Crystal & Space group & Functional & Result \\
\hline
TiMnSi$_{2}$ & No. 71 & r2SCAN meta-GGA & largest spin moment within a sphere 1.95 μB; best other order less best altermagnet -16 meV per magnetic atom \\
Ti$_{2}$CoNi$_{9}$ & No. 123 & r2SCAN meta-GGA & resistivity times mean free path along worst axis 33.6 ×10⁻¹⁶ Ω m²; spin polarisation of current 3 % \\
Ce$_{2}$PoO$_{6}$ & No. 164 & r2SCAN meta-GGA & hole mass (in the ab plane) 2.8 m_e; hole mass (along c) 10 m_e \\
Ge$_{2}$SiF$_{8}$ & No. 12 & r²SCAN+rVV10 & energy above hull 38 meV/atom; cohesive energy 4.54 eV/atom; density 3.39 g/cm³ \\
Sc$_{2}$RhAg & No. 123 & r2SCAN meta-GGA & mean Bader charge (Sc) 1.56 e; mean Bader charge (Rh) -1.83 e; mean Bader charge (Ag) -1.29 e \\
CsBaCrCl$_{6}$ & No. 149 & r²SCAN+U+rVV10 shifted to the HSE06 gap & onset of direct absorption at 1 per μm 4.47 eV; theoretical onset above band gap 0.16 eV; onset of direct absorption at 10 per μm 4.91 eV; direct absorption at 589 nm 0.00 per μm; efficiency of an ideal solar cell 0.5 μm thick by direct absorption 0.0 % \\
PdPtAg$_{2}$ & No. 194 & r2SCAN meta-GGA & states at Fermi level with spin-orbit coupling 0.45 per eV per atom \\
YAcCr$_{2}$O$_{8}$ & No. 22 & r²SCAN+U & nearest neighbours (Cr–O) 1.69 Å; nearest neighbours (Y–O) 2.39 Å; nearest neighbours (Ac–O) 2.48 Å \\
Sc3SnN2 & P63/mmc & r2SCAN meta-GGA & shear modulus 99.1 GPa; Young's modulus 240 GPa; Poisson ratio 0.21; density 5.20 g/cm³; hydrostatic bulk modulus 138 GPa; universal anisotropy index 0.04 \\
HfTiZnC & R3m & r2SCAN meta-GGA & electrons per atom (filled shells, Hf 5d) 3.2; band centre from the Fermi level (filled shells, Hf 5d) -2.72 eV; electrons per atom (filled shells, Ti 3d) 2.9; band centre from the Fermi level (filled shells, Ti 3d) -2.18 eV; electrons per atom (filled shells, Zn 3d) 9.9; band centre from the Fermi level (filled shells, Zn 3d) -7.18 eV \\
ScPS & No. 62 & r2SCAN meta-GGA & mean Bader basin volume (Sc) 10.1 Å³; mean Bader basin volume (P) 18.5 Å³; mean Bader basin volume (S) 22.5 Å³ \\
Ce2Fe17C3 & R-3m & r2SCAN meta-GGA & plasma frequency 1.85 eV; rms Fermi velocity 1.59 ×10⁵ m/s; resistivity times mean free path 26.7 ×10⁻¹⁶ Ω m²; lowest plasma frequency 1.80 eV; highest plasma frequency 1.95 eV; resistivity times mean free path along best axis 25.8 ×10⁻¹⁶ Ω m² \\
LaAuZn$_{11}$ & No. 12 & r2SCAN meta-GGA & reflectance (450 nm) 70 %; reflectance (550 nm) 71 %; reflectance (633 nm) 68 %; reflectance (650 nm) 68 % \\
V$_{3}$NiRu$_{4}$ & No. 139 & r2SCAN meta-GGA & states at the Fermi level 0.69 per eV per atom \\
strontium peroxide & No. 136 & r2SCAN meta-GGA & quadrupole coupling size (O) 18.1 MHz; highest NQR line (O) 5.41 MHz \\
lithium neodymium tetraphosphate & No. 15 & r2SCAN meta-GGA & field gradient Vzz (Li) -0.129 ×10²¹ V/m²; field gradient's asymmetry (Li) 0.28; quadrupole coupling size (Li) 0.125 MHz; highest NQR line (Li) 0.063 MHz \\
Cu2ZnAsS4 & I-42m & r2SCAN meta-GGA & interband ε2 (0.5 eV) 2.9; interband ε2 (0.75 eV) 5.2; interband ε2 (1 eV) 5.0; interband ε2 (1.25 eV) 3.3; interband ε2 (1.5 eV) 5.0; interband ε2 (2 eV) 5.7 \\
Sc3Rh2Zn & P4/mmm & r2SCAN meta-GGA & shear modulus 55.5 GPa; Young's modulus 144 GPa; Poisson ratio 0.30; density 6.53 g/cm³; hydrostatic bulk modulus 118 GPa; universal anisotropy index 0.07 \\
Sc$_{6}$CSe$_{3}$ & No. 14 & r2SCAN meta-GGA & field gradient Vzz (C) -0.59 ×10²¹ V/m²; field gradient's asymmetry (C) 0.75 \\
HgIn$_{4}$I$_{2}$Br$_{2}$ & No. 12 & r²SCAN+rVV10 & quadrupole coupling size (Br) 63.9 MHz; highest NQR line (Br) 32.2 MHz \\
Cs3Ag3As2 & R-3m & r²SCAN+rVV10 shifted to the HSE06 gap & theoretical onset above band gap 0.18 eV; onset of direct absorption at 10 per μm 2.50 eV; direct absorption at 589 nm 0.00 per μm; efficiency of an ideal solar cell 0.5 μm thick by direct absorption 17.6 % \\
YAu$_{2}$Zn & No. 62 & r2SCAN meta-GGA & states at Fermi level with spin-orbit coupling 0.53 per eV per atom \\
Tl2VHCl6 & P21/c & r²SCAN+U+rVV10 & net magnetic moment 0.20 μB per atom \\
La$_{8}$Mg$_{2}$In & No. 12 & r2SCAN meta-GGA & unscreened plasma energy of free electrons 2.33 eV; least unscreened plasma energy over polarisations 2.05 eV; lowest plasmon 10.35 eV; plasmonic quality −ε1/ε2 at 633 nm 0.50; sunlight absorbed by an opaque piece 33 %; daylight through a 10 nm film 22 % \\